DFT (r2SCAN) predicts that RaIrB (radium iridium boride) (space group Cmce) has a net magnetic moment of 0.00 μB per atom.
DFT (r2SCAN) predicts that Re3BeAlSi4 (rhenium beryllium aluminum silicide) (space group P1) has a net magnetic moment of 0.00 μB per atom.
r2SCAN+rVV10 predicts that K2InNbS4 (space group I-42m) has a net magnetic moment of 0.00 μB per atom.
DFT (r2SCAN) predicts that Hf3Rh3Ge2As (space group P-62m) has a net magnetic moment of 0.00 μB per atom.
DFT (r2SCAN) predicts that RbIrPbH6 (space group F-43m) has a net magnetic moment of 0.00 μB per atom.
DFT (r2SCAN) gives Zr6PbBi intermetallic (space group Pm-3) (remark: the magnetic order is undecided) a net magnetic moment of 0.24 μB per atom.
DFT (PBE) predicts that ReAl6 intermetallic (space group Cmcm) has a net magnetic moment of 0.00 μB per atom.
DFT (r2SCAN) gives Er2Pd6Be intermetallic (space group Fm-3m) (remark: 4f moments left out) a net magnetic moment of 0.00 μB per atom.
r2SCAN+rVV10 gives NaCuTe (sodium copper telluride) (space group P21/m) a net magnetic moment of 0.00 μB per atom.
DFT (PBEsol) gives BaNbO2N (space group P4mm) a net magnetic moment of 0.00 μB per atom.
DFT (r2SCAN) gives KAu4In6 intermetallic (space group P-6m2) a net magnetic moment of 0.00 μB per atom.
DFT (r2SCAN) gives ScBe2C2 (scandium beryllium carbide) (space group P-3m1) a net magnetic moment of 0.00 μB per atom.
r2SCAN+rVV10 gives CsCd4As3 (space group P4/mmm) a net magnetic moment of 0.00 μB per atom.
DFT (r2SCAN) predicts that SrLuAu4 intermetallic (space group P4/mmm) has a net magnetic moment of 0.00 μB per atom.
vdW-DF-cx predicts that AuAlS2 (gold aluminum sulfide) (space group I-42d) has a net magnetic moment of 0.00 μB per atom.
DFT (r2SCAN) predicts that SrPbTi2O6 (strontium lead titanium oxide) (space group Pmc21) has a net magnetic moment of 0.00 μB per atom.
hybrid DFT (HSE06) gives LaIn3O6 (lanthanum indium oxide) (space group R-3) a net magnetic moment of 0.00 μB per atom.
DFT (r2SCAN) predicts that TiVB (space group P-62m) has a net magnetic moment of 0.00 μB per atom.
r2SCAN+rVV10 gives HeAs2Se3 (space group Pmn21) a net magnetic moment of 0.00 μB per atom.
optB86b-vdW gives Bi2InAlSe6 (bismuth indium aluminum selenide) (space group Cm) a net magnetic moment of 0.00 μB per atom.
r2SCAN+rVV10 predicts that LiCuO2 (lithium copper oxide) (space group C2/m) has a net magnetic moment of 0.00 μB per atom.
DFT (r2SCAN) predicts that CaRe2O8 (space group C2/m) has a net magnetic moment of 0.00 μB per atom.
DFT (r2SCAN) predicts that mercury dibromide (space group R-3m) has a net magnetic moment of 0.00 μB per atom.
r2SCAN+rVV10 predicts that CsNa2Sb (cesium sodium antimonide) (space group Pmmn) has a net magnetic moment of 0.00 μB per atom.
DFT (r2SCAN) predicts that BeZrF6 (space group Fm-3m) has a net magnetic moment of 0.00 μB per atom.
DFT (r2SCAN) predicts that TaAu2 intermetallic (space group P6/mmm) has a net magnetic moment of 0.00 μB per atom.
r2SCAN+rVV10 gives RbCu3Br4 (rubidium copper bromide) (space group I222) a net magnetic moment of 0.00 μB per atom.
optB86b-vdW predicts that LuBr3 (space group R-3) has a net magnetic moment of 0.00 μB per atom.
r2SCAN+rVV10 predicts that Pa3Co3Sb4 (protactinium cobalt antimonide) (space group I-43d) has a net magnetic moment of 0.00 μB per atom.
DFT (r2SCAN) predicts that La3ONS2 (space group C2/m) has a net magnetic moment of 0.00 μB per atom.
r2SCAN+rVV10 predicts that Hf2CSb2 (space group P-3m1) has a net magnetic moment of 0.00 μB per atom.
DFT (r2SCAN) gives MgSnP2 (space group P-4m2) a net magnetic moment of 0.00 μB per atom.